Computed values

compound	symmetry	system	theory	remark	result
SrLiP	No. 129	-	HSE06	-	lowest zone-centre optic mode frequency (negative when imaginary) 101.4 1/cm
CuNiTiSi2	No. 119	-	SevenNet-0 (machine-learned potential)	-	volume 13.3 Å3/atom
BiTlMgCl6	No. 149	+2.4% biaxial strain in the (11-20) plane	LDA	-	calculated lowest direct bandgap 3.446 eV
BeHgGeSe4	I-4	-	SevenNet-0 (machine-learned potential)	-	bulk modulus 32 GPa
Al3Ag4	No. 71	-	HSE06	-	volume 16.6 Å3/atom
TaTi2Si6	No. 21	-	N12-SX	-	calculated energy band gap 0.00 eV
ScSnO2	R-3m	-	PBEsol	-	D(E) averaged from about 0.2 eV below to about 0.2 eV above EF 0.105 states/eV per atom; polycrystalline shear modulus in the Voigt-Reuss-Hill approximation 54.60 GPa; isotropic Young's modulus in the Voigt–Reuss–Hill (VRH) scheme 143.1 GPa; C11 222.4 GPa; C12 81.02 GPa; C13 54.76 GPa
ZrHf2O6	Cm	-	OFR2	-	volume 12.8 Å3/atom
CdAuNi2	No. 123	-1% uniaxial strain along [100]	PET-MAD-S 1.6 (machine-learned potential)	-	volume 14.1 Å3/atom
MgPd2Al	P4/mmm	-	r2SCAN	-	volume 15.0 Å3/atom
boron monoselenide	No. 166	-	PBEsol+D3(BJ)	-	volume 15.5 Å3/atom
Se2F	C2/m	-	PET-MAD-S 1.6+D3(BJ) (machine-learned potential)	without LO-TO splitting	maximum zone-center phonon frequency (no LO-TO splitting) 324 1/cm